{"formula": "(101) surface of α-cristobalite SiO2 with 4.9 Q³ silanols/nm²", "case": "band of the skeletal bend at CH bonded to two C and O (mixed with the skeletal bend at Al bonded to C and three O; rock of CH3 bonded to C; one mode per cell) at the reacting site after the step O-SiMe3* + AlMe2(OiPr) → O-AlMe(OiPr)* + SiMe4 (earlier: SiMe3(NMe2) binds at O-H and loses NMe2 as HNMe2), cell area 1.6 nm²", "xc": "DFT (PBEsol)", "remark": "such values missed their lab check in r2SCAN+rVV10; the product may have lower forms", "harmonic frequency [cm⁻¹]": 419}
{"formula": "gas-phase dissociation LaH(iPr)2⁻ (rearranged) → LaH(iPr)⁻ (rearranged) + iPr", "xc": "ωB97M-V//ωB97X-D3(BJ)", "remark": "not checked against measurements", "0 K dissociation energy [eV]": 2.29}
{"formula": "bare Si(100) slab with p(2×2) dimer buckling", "case": "N atom (bonded to 2 C and Ta; one of 3 alike) of intact adsorbed Ta(NMe2)5, coverage = 0.85/nm2", "xc": "HSE06 ΔSCF on r²SCAN+rVV10 geometries", "remark": "not checked against measurements; partly dissociated, with a bond stretched by over 18%; at best metastable, as a reacted form is lower; less sure, as electrons probably drifted into a level that the hole pulls down", "N 1s core-level shift vs. N bonded to 2 C and Ta in gas-phase Ta(NMe2)5, averaged over 5 such atoms [eV]": 2.02}
{"formula": "CHC adsorbed on Al-terminated D023-ZrAl3(110)", "xc": "RPBE//rev-vdW-DF2", "remark": "the same calculation in rev-vdW-DF2 missed its lab check", "formation energy referenced to gas-phase CH4 and H2 [eV]": 3.70}
{"formula": "SiH2I2(ads) → SiH2I(ads) + I(ads) on TiSi2(111) (C54 phase, Si termination, Cl precoverage 10.3 nm⁻²)", "case": "surface cell area 1.36 nm²", "xc": "rev-vdW-DF2", "remark": "this method missed its lab check on clean surfaces' barriers; the layer has a lower arrangement that the search missed; the barrier may be too high, as the path starts above the reactants' lowest state; the surface itself rearranges; counts from the reactant's rearranged layer; the top may be too high, as its layer is in a higher form than the reactant's; may include a further rebuilding of the surface; no saddle was found on the path", "highest energy on the proposed pathway, relative to the vapour-phase reactant [eV]": 1.81}
{"formula": "4H-SiC", "sg": "P63mc", "case": "C on Si's site next to C on Si's site, 4H polytype, charge +2, on the Si site with 4 C at 1.88 to 1.89 Å, atom: C with 4 C at 1.49 to 1.85 Å, part of the defect", "xc": "HSE06 ΔSCF on r²SCAN geometries", "remark": "such values missed their lab check", "C 1s core-level binding energy shift relative to the average over C sites in the perfect crystal [eV]": 4.53}
{"formula": "Ti2CN", "sg": "I4_1/amd, tetragonal", "case": "bismuth diffusion by exchange with a vacancy, ordered compound, not a random alloy, X_Ti–V_Ti pair (X = migrating atom)", "xc": "r2SCAN meta-GGA", "remark": "not checked against measurements", "binding energy of the solute–vacancy pair (positive values mean binding) [eV]": 0.43}
{"formula": "amorphous ternary oxide containing indium and zinc in a mole ratio of 1 to 5", "case": "O atom (bonded to 1 In and 3 Zn; 2.77 Å from the defect) at interstitial H (charge -1; as H on metal; nearest metals Zn at 1.6 Å, Zn at 1.7 Å, Zn at 2.4 Å, Zn at 2.5 Å and In at 3.1 Å)", "xc": "LAK on r²SCAN geometries", "remark": "such values missed their lab check; a learned potential made the glass; usually not the lowest form at this charge", "¹⁷O quadrupole coupling constant (C_Q) [MHz]": 3.24}
{"formula": "2H-WSe2", "case": "phosphorus incorporated on the selenium sublattice complexed with rhenium incorporated on the tungsten sublattice (PSe–ReW), 2H polytype, at the measured lattice, charge 0, Cs symmetry, atom: the defect's P, with 1 Re and 2 W as neighbours", "xc": "r2SCAN meta-GGA", "on-site force constant along the stiffest axis (all other atoms fixed) [eV/Å²]": 15.5, "intermediate principal value of the onsite force-constant tensor Φ_ii (all other atoms clamped) [eV/Å²]": 12.1, "on-site force constant along the softest direction (all other atoms fixed) [eV/Å²]": 11.7}
{"formula": "ZrSiO4", "sg": "I4_1/amd, tetragonal", "case": "yttrium incorporated on the zirconium sublattice complexed with interstitial hydrogen (Y_Zr–H_i), charge 0, C1 symmetry, local vibrational mode: the highest of 4, mainly a stretch of O-H", "xc": "r2SCAN meta-GGA", "remark": "the structure may be metastable in r2SCAN", "fractional contribution of the defect's hydrogen atom to the kinetic energy of the mode": 0.94, "modal KE fraction (O neighbour, 0.99 Å from defect H)": 0.06, "polar angle θ of the displacement relative to c (defect H) [degrees]": 87}
{"formula": "transition state of the gas-phase protolysis Hf(N(CH3)2)4 + (CH3)3CNH2 → Hf((CH3)3CNH)(N(CH3)2)3 + HN(CH3)2", "case": "singlet PES", "xc": "ωB97X-D3(BJ)", "Hf···N separation in the bond undergoing cleavage [Å]": 2.29, "Mayer bond order (MBO) of the Hf–N bond being broken": 0.57, "H···N separation in the bond undergoing cleavage [Å]": 1.31, "Mayer bond order (MBO) of the H–N bond being broken": 0.41, "incipient Hf–N bond distance [Å]": 2.32, "Mayer bond order between the bond-forming Hf and N atoms": 0.57}
{"formula": "RuSi (ruthenium silicide)", "sg": "Pm-3m, cubic", "case": "one-dimensional strain normal to (100), laterally clamped", "xc": "r2SCAN meta-GGA", "remark": "run without spin, though a magnetic state lies lower at the highest stress; past the first instability in r2SCAN", "shortest Ru–Si bond length at peak stress among bonds present in the unstrained crystal [Å]": 2.92, "d_max(Ru–Si) at peak stress over pairs that are neighbors at zero strain [Å]": 2.92}
{"formula": "surface reaction HI* + O* → OH* + I* on the Si/Ti-terminated Ti5Si3(0001) surface", "xc": "harmonic transition-state theory on optB88-vdW//rev-vdW-DF2", "remark": "the same calculation in rev-vdW-DF2 missed its lab check on barriers; the program warned about an electronic state; an adsorbed atom has sunk below the surface; the barrier may be far too high, as the path may not begin at the reactant's lowest pose", "base-10 logarithm of the per-site forward rate constant in s⁻¹ at 200 °C and unit coverages": 5.1, "base-10 logarithm of the per-site forward rate constant in s⁻¹ at 300 °C and unit coverages": 6.5, "base-10 logarithm of the per-site forward rate constant in s⁻¹ at 400 °C and unit coverages": 7.5}
{"formula": "gas-phase reaction LaCp2(iPr) → LaCp2 + iPr", "xc": "PBE0-D3(BJ)", "remark": "not checked against measurements", "entropy of reaction, ΔS_rxn (T = 298 K, P = 1 bar) [J/(mol K)]": 217}
{"formula": "amorphous ternary oxide containing indium and zinc in a mole ratio of 2 to 1", "case": "Zn atom (neighbours O at 1.97, 2.00 and 2.03 Å; H at 1.64 Å; nearest metal Zn at 2.97 Å; 1.64 Å from the defect) at interstitial H (charge -1; as H on metal; nearest metals Zn at 1.6 Å, Zn at 1.8 Å, Zn at 2.9 Å, In at 2.9 Å and In at 3.1 Å)", "xc": "r2SCAN meta-GGA", "remark": "not checked against measurements; a learned potential made the glass; usually not the lowest form at this charge; without the cell's charged background, about 0.2 eV higher per unit of positive charge; with the core hole its sign may differ", "Zn 1s XPS binding energy shift (initial-state approximation) referenced to the mean of all Zn sites in the defect-free film [eV]": 0.55, "initial-state zinc 1s core-electron binding energy minus that of the same atom without the defect [eV]": 0.02}
{"formula": "N out-diffusion at Sc-terminated ScSi(010)", "case": "axes c < a < b, 1.7 N atoms/nm², from the most stable site within 2.15 Å below the surface to the most stable surface site", "xc": "BEEF-vdW + harmonic transition-state theory on rescaled rev-vdW-DF2 geometries and vibrations", "remark": "not checked against measurements", "log₁₀ rate constant (s⁻¹) at 200 °C": -0.1, "log₁₀ rate constant (s⁻¹) at 300 °C": 2.2, "log₁₀ rate constant (s⁻¹) at 400 °C": 3.8}
{"formula": "AlSb (aluminum antimonide)", "sg": "F-43m, cubic", "case": "vanadium incorporated on the aluminum sublattice", "xc": "r²SCAN+rVV10", "Q_Bader(V), q = 0 [e]": 1.05, "Q_Bader(V), q = -1 [e]": 0.96}
{"formula": "amorphous In-Ga-Zn oxide (In:Ga:Zn = 1:3:2)", "case": "O atom (neighbours Ga at 1.85 Å (which has 4 O), Zn at 1.88 Å (4 O), Ga at 1.92 Å (4 O)), defect-free, quenched sample 8, 1 eV broadening, energy scale calibrated to ZnO's measured peak", "xc": "r²SCAN with a full core hole", "remark": "not checked against measurements; a learned potential made the glass", "cross section at the 1st of 3 maxima in the O K-edge NEXAFS spectrum [Mb]": 1.44, "O K-edge XAS intensity at the top of peak 2 of 3 (as a cross section) [Mb]": 0.94, "oxygen K-edge X-ray absorption cross section at peak 3 of 3 [Mb]": 0.39}
{"formula": "gas-phase dissociative electron attachment e⁻ + PMe2(tBu) → PMe2⁻ + tBu", "xc": "CCSD(T)//ωB97X-D3(BJ)", "remark": "not checked against measurements", "thermodynamic threshold (T = 0 K) [eV]": 2.25}
{"formula": "gas-phase silylation Co(EtCp)2 + SiH4 → Co(EtCp)(SiH3) + EtCpH", "case": "EtCpH: 1-ethylcyclopentadiene", "xc": "ωB97X-D3(BJ)", "Co–Si internuclear separation for the new bond in the first-listed product [Å]": 2.37, "Mayer bond order of the first product's new cobalt–silicon bond": 0.95, "q_Hirshfeld(Co) in product 1 [e]": 0.24, "length of the newly formed H–C bond in the second product [Å]": 1.11, "second-product Mayer bond order for the newly created H–C bond": 0.92}
{"formula": "amorphous In-Ga-Zn oxide (In:Ga:Zn = 2:3:1)", "case": "O atom (bonded to 1 In and 2 Ga; 3.48 Å from the defect) at an O vacancy (charge 0; the missing O was bonded to 2 In, 1 Ga and 1 Zn; nearest metals Zn at 1.4 Å, In at 1.8 Å, In at 2.3 Å, Ga at 2.7 Å and Ga at 3.8 Å)", "xc": "r2SCAN meta-GGA", "remark": "not checked against measurements; a learned potential made the glass; with the core hole its sign may differ", "O 1s XPS binding energy shift (initial-state approximation) referenced to the mean of all O sites in the defect-free film [eV]": -0.18, "initial-state oxygen 1s core-electron binding energy minus that of the same atom without the defect [eV]": -0.39}
{"formula": "the gas-phase protolysis ScCp2Cl + HCOOH → Sc(HCOO)CpCl + CpH", "xc": "transition-state theory with Eckart tunneling on ωB97M-V//ωB97X-D3(BJ)", "remark": "this method missed its lab check on rates; overstated, as the saddle lies below the reactants", "log10 of the per-collision reaction probability at 100 °C in the high-pressure limit": -5.0, "log10 of the per-collision reaction probability at 200 °C in the high-pressure limit": -5.3, "log10 of the per-collision reaction probability at 300 °C in the high-pressure limit": -5.4, "log10 of the per-collision reaction probability at 400 °C in the high-pressure limit": -5.5}
{"formula": "gaseous CuCp2", "case": "name: bis(cyclopentadienyl)copper", "xc": "G0W0@ωB97X-D3(BJ)//ωB97X-D3(BJ)", "remark": "not checked against measurements", "binding energy of occupied level 1 counted down from the HOMO, degenerate levels counted once [eV]": 7.2, "binding energy of occupied level 2 counted down from the HOMO, degenerate levels counted once [eV]": 7.4, "binding energy of occupied level 3 counted down from the HOMO, degenerate levels counted once [eV]": 8.2, "binding energy of occupied level 4 counted down from the HOMO, degenerate levels counted once [eV]": 8.9, "binding energy of occupied level 5 counted down from the HOMO, degenerate levels counted once [eV]": 9.6, "binding energy of occupied level 6 counted down from the HOMO, degenerate levels counted once [eV]": 10.3}
{"formula": "Ga–O cleavage of [Ga(OH)3-OSi(OH)3]⁻(aq) by HF2⁻(aq) (Ga silicate cluster model)", "case": "3 additional explicit H₂O, etchant at 1 mol L⁻¹, path starting with binding of the new group at the metal center", "xc": "r²SCAN-D4/SMD//B3LYP-D4", "remark": "this method missed its lab check; continuum solvation is poor at so high a charge; includes the metal's uptake of water; the metal may hold too few waters; forms with a further bridge, which can be much lower, were left out", "free energy of the third transition state (Ga-O bond breaking) with respect to the isolated reactants at 25 °C [kJ/mol]": 18.9}